We ran DFT (r2SCAN) on Cs2TiF6 in P-3m1 and found that its Cs 5p orbital occupancy per atom is 5.9, its Cs 5p-band center vs. VBM (occupied states) is -3.89 eV, its Ti 3d orbital occupancy per atom is 1.7, its Ti 3d-band center vs. VBM (occupied states) is -2.18 eV, its F 2p orbital occupancy per atom is 5.6 and its F 2p-band center vs. VBM (occupied states) is -1.05 eV.